| Compound | Space group | System | Theory | Remark | Result |
|---|---|---|---|---|---|
| the reaction N2H4* → 2 NH2* on Mo(110) precovered with 5.3 Cl per nm² | - | 1.12 nm² cell | optB88-vdW//rev-vdW-DF2 | not checked against measurements | reaction energy E_rxn, non-interacting separate adsorbates -2.29 eV |
| fluorinated wurtzite-phase ZnO(10-10) carrying 11.9 F/nm² | - | surface O atom (bonded to H and 2 Zn; 1.8 Å below the adsorbate-free surface's top heavy atom) beside reacted HCl (split into Cl (on Zn) and H (on O)), adsorbate coverage of 0.75 per nm² | r2SCAN on r2SCAN+rVV10 geometries | the surface is metastable, as it has a lower form; other products may be lower | Q_Bader of O (ground state) -1.29 e; final-state Bader charge of O, including the core-hole charge -0.84 e |
| bare (001) surface of the monoclinic polymorph of ZrO2 | - | ordered monolayer of the phosphonic acid C10H6F17O3P (R-PO(OH)2 → RPO3H* + H*, R = 1H,1H,2H,2H-perfluorodecyl, H* on a surface anion), grafting density 3.73 molecules/nm², 1 per simulation cell | BEEF-vdW on rev-vdW-DF2 geometries | this kind of calculation missed its lab check; such changes were mostly too negative; the surface may rebuild to a lower form | WF shift vs. uncoated substrate (flat-band vacuum-level step) 0.51 eV |
| Ta- and N-doped o-Hf0.5Zr0.5O2 (Pca2₁), Ta on 12.5% of cation sites and N on 6.25% of anion sites | - | σ = 0, Hf14Zr14Ta4O60N4 SQS (one configuration), homogeneous P reversal through P4_2/nmc | r2SCAN | the same calculation in r2SCAN+rVV10 missed its lab check; the tetragonal structure is distorted; real films switch at far lower fields | intrinsic coercive field from the maximum slope of the switching path, forward 12.8 MV/cm; intrinsic coercive field for backward switching, from the steepest slope of the energy path 13.1 MV/cm |
| (001) face of monoclinic HfO2, reconstructed while bare and then modified by O-to-S exchange at 2.8 per nm² | - | recoil ejection of Hf from the surface, surface-normal outward recoil, Hf with 4 Hf-O / 2 Hf-S bonds to the surface, 1.16 Å below the topmost atom, lateral cell 1.06 nm², 0 K | r2SCAN molecular dynamics | not checked against measurements; may be off, as the trajectory didn't conserve energy well; it passes close to another atom | ejection threshold energy, Hf leaving as HfOS 16.4 eV |
| MgZnO2 (Pmc21) with Sb on 6.25% of the Zn sites (1.3×10²¹ cm⁻³) | - | ordered alloy, periodic array of neutral dopants, at the undoped r2SCAN lattice, site symmetry m, no spin-orbit coupling | TASK on r2SCAN geometries | not checked against measurements; another form is close in energy, and other methods may prefer it; one dopant per cell can't show mixed charge states; dopant states pin the Fermi level, so the carrier count is an estimate | free electrons per dopant 0.51 |
| TiSi2 | Fddd | Sb on Si's site, rich limits set by the pure elements or spontaneous vacancies, ignoring other compounds | PBEsol on r2SCAN geometries | not checked against measurements | Sb impurity formation energy in the Ti-rich limit, referenced to bulk Sb 0.12 eV; Sb impurity formation energy in the Si-rich limit, referenced to bulk Sb 1.12 eV |
| (0001) slab in vacuum with 7 cation layers cleaved from bulk wurtzite AlN (space group P6_3mc) | - | 2×2 supercell, 3 × (OH⁻ on the +P face, H⁺ on the −P face), 1 Lu_Al per 33 Å² cell in the middle layers | r2SCAN+rVV10 | not checked against measurements | average bond-vector distortion on doping, cation layer 1 counted from the P⁺ face 0.01 Å; average bond-vector distortion on doping, cation layer 2 counted from the P⁺ face 0.03 Å; average bond-vector distortion on doping, cation layer 3 counted from the P⁺ face 0.08 Å; average bond-vector distortion on doping, cation layer 4 counted from the P⁺ face 0.12 Å; average bond-vector distortion on doping, cation layer 5 counted from the P⁺ face 0.05 Å; average bond-vector distortion on doping, cation layer 6 counted from the P⁺ face 0.01 Å |
| 2H-tungsten(IV) sulfide | - | nitrogen atom occupying a sulfur lattice site (N_{S}), total magnetic moment 1 μB for q = 0 and 0 μB for q = -1 | HISS | such values missed their lab check | vertical emission energy for radiative electron capture at charge state 0 1.45 eV; vertical photoionization energy for electron emission from charge state -1 1.49 eV; vertical emission energy for radiative hole capture at charge state -1 0.15 eV; vertical photoionisation energy for hole release from charge state 0 0.20 eV |
| diamond (carbon) | - | defect pair of substitutional beryllium and substitutional aluminum (Be_{C}–Al_{C}), ground-state configuration in each charge state | HSE06 | - | relaxation volume in charge state 0 9.4 Å³; lower bound over defect orientations of the formation energy change per unit tensile biaxial strain in the (001) plane, defect charge 0 -535 meV/%; biaxial strain coefficient of the defect formation energy ((001) plane, tensile positive), highest value over all orientations, charge state 0 -463 meV/%; strain derivative of the defect formation energy for uniaxial stress along [110] (tensile strain positive), charge state 0, minimum over defect orientations -384 meV/%; strain derivative of the defect formation energy for uniaxial stress along [110] (tensile strain positive), charge state 0, maximum over defect orientations -145 meV/% |
| amorphous Ga-Zn oxide (Ga:Zn = 5:1) | - | Ga atom (bonded to 4 O; 3.25 Å from the defect) at an O vacancy holding one H (charge -1; as H on metal; the missing O was bonded to 3 Ga; nearest metals Ga at 1.6 Å, Ga at 1.7 Å, Ga at 2.2 Å, Ga at 3.2 Å and Ga at 3.3 Å) | r2SCAN | not checked against measurements; a learned potential made the glass; metals trap two of the electrons; without the cell's charged background, about 0.2 eV higher per unit of positive charge; with the core hole its sign may differ | initial-state Ga 1s core-level binding energy shift relative to the Ga average in the defect-free film -0.15 eV; initial-state gallium 1s core-electron binding energy minus that of the same atom without the defect -0.08 eV |
| near-interface Zn_Hf in an a-HfO2/a-InGa3Zn2O8 stack | - | layer: amorphous HfO2, distance from interface 2: 1.3 Å, bonded atoms: 6 O | HSE06 | one site in one model | total spin magnetization in charge state +2 0.00 μB; nearest-neighbor distance of the Zn atom, to O, charge state +2 1.954 Å; IAO charge of the Zn atom, charge state +2 1.51 e |
| SiC (carborundum) | P6_3mc | C PKA, 4H polytype, single trajectory of a 97.2 eV PKA on one of the inequivalent sites, coordinated by 4 Si, 192-atom supercell at 0 K, recoil direction about 3° from [0001] and 68° from the direction to a bonded neighbor, impact parameter 0.2 Å with the Si atom 3.1 Å ahead | r2SCAN molecular dynamics | - | kinetic energy of the primary knock-on atom at 269.82 fs 0.59 eV; kinetic energy of the primary knock-on atom at 405.03 fs 0.66 eV |
| ZrN | Fm-3m | Pd on Zr's site, rich limits set by the pure elements or spontaneous vacancies, ignoring other compounds | optB86b-vdW on r2SCAN geometries | not checked against measurements | Pd impurity formation energy in the Zr-rich limit, referenced to bulk Pd 4.22 eV; Pd impurity formation energy in the N-rich limit, referenced to bulk Pd 1.40 eV |
| TaN(001)/m-HfO2(001)/TaN(001) stack | - | N atom (bonded to 3 Ta at 2.06 to 2.68 Å and 2 Hf at 2.10 to 2.15 Å; 0.8 Å from the defect's centre; 1.5 Å into the monoclinic HfO2(001) from the electrode's outer plane) at an O vacancy (1.9 Å into the monoclinic HfO2(001) from the electrode's outer plane) in a stack | PBEsol ΔSCF on r2SCAN geometries | atoms' shifts narrowly missed their lab check; one small model of the interface; the stack has a lower, rebuilt form; atoms move off their sites | Fermi-level-referenced N 1s binding energy (calibrated with one measured line) 397.30 eV; N 1s core-level shift relative to the mean binding energy inside the defect-free electrode -0.71 eV; ΔE_init(N 1s) relative to the mean binding energy inside the electrode of the defect-free cell -0.80 eV; final-state contribution to the N 1s core-level shift relative to the mean line inside the electrode without the defect 0.09 eV |
| amorphous Al2O3 with 7.2 OH per nm² | - | C atom (bonded to H and 2 C; C-C 1.38 to 1.43 Å; one of 4 alike) of adsorbed MgCp2 (with a ligand detached from its metal), coverage 0.90 per nm² | r2SCAN on r2SCAN+rVV10 geometries | one small patch, and a learned potential made the glass; the surface is metastable, as it has a lower form; partly dissociated, with a bond stretched by over 18%; a bond of the surface opens | Q_Bader of C (ground state) -0.11 e; final-state Bader charge of C, including the core-hole charge -1.25 e; adsorbate Bader electron gain in the core-hole state (overstates charge transfer) 0.13; range of initial-state C 1s core-level shifts among like atoms (max − min) 0.20 eV |